Simulation summary

Compound	Symmetry	Case	Theory	Result	experiment
hexagonal NaSnP	P6_3mc, hexagonal	(11-20) surface, 9.8 Å thick layer	GGA-PBE	ionization potential 3.81 eV	-
InGaAs2	P3m1	-	HSE	computed band gap Eg 0.47 eV	Ga0.5In0.5As (alloy): band gap = 0.8 eV (polycrystal, 100 K, direct, n = 5e16 to 2.5e18 cm-3, photoconductivity)